Formula	Symmetry	System	Theory	²⁷Al nuclear quadrupole coupling constant (NQCC) [MHz]	N↑ − N↓ in the atom's Voronoi cell [electrons]
aluminum nitride (AlN)	-	Ga_Al-Zn_Al complex, charge +1, spin 1, about Cs symmetry, nucleus: Al with 4 N at 1.87 to 1.91 Å, 1.91 Å from the atom with the most spin, mean of 2 alike	DD-PBE0 on HSE06 geometries	4.82	-0.003
α-Al2O3	R-3c	vanadium (V, which isn't a vacancy) on Al's site, charge +1, spin 1/2, about C1 symmetry, nucleus: Al with 6 O at 1.84 to 1.98 Å, 3.55 Å from the atom with the most spin	PBEsol on HSE06 geometries	2.35	0.004